ωB97X-D3(BJ) predicts that gaseous IrF(NH2)⁺ (triplet, cation of: amidofluoroiridium) has a Hirshfeld charge on Ir of 0.79 e, a Hirshfeld charge on F of -0.10 e, a Hirshfeld partial charge on the amido ligand of 0.31 e, a Hirshfeld spin on Ir of 1.87, a Hirshfeld spin on F of 0.20 and a Hirshfeld spin population ρ<sub>s</sub>(amido) of -0.07.
r2SCAN+rVV10//rev-vdW-DF2 gives the reaction Ni(EtCp)2* + H* → Ni(EtCp)* + EtCpH* on Al/Ni-terminated NiAl(110) (EtCpH: 1-ethylcyclopentadiene) (remark: the same calculation in rev-vdW-DF2 missed its lab check; the path may rise further; only an estimate, as no saddle converged) an activation energy relative to the separately adsorbed reactants of 1.21 eV.